DFT results

- ZnHgPb2O6 (space group R3): r2SCAN50 calculated electronic band gap 3.82 eV
- Cu2AgZn (space group Pm): DFT-HSE06 atomic volume 14.0 A^3/atom
- GaAl3BAs5 (space group R3m): r2SCAN+D3(BJ)-ATM hole effective mass (harmonic mean over directions) 0.188 m₀
- Ag4Cl3Br (space group I-42m), +1.5% uniaxial strain parallel to [001]: DFT-r2SCAN average transverse strain -0.758 %